Simulation summary

formula, symmetry, functional, result, observed
β-Ti, -, PBE, density 4.621 g/cm³; mean distance to the nearest neighbour 2.817 Å; lattice constant a 3.252 Å; mean distance from the Ti site to its 8 nearest neighbours 2.817 Å, "density 4.4 g/cm³ (β, bcc, high-temperature phase), a = 3.32 Å (BCC, above 882 C)"
trigonal HfTe₂, P-3m1, vdW-DF2, lowest optical phonon at the zone centre (negative if imaginary) 35.61 cm⁻¹, -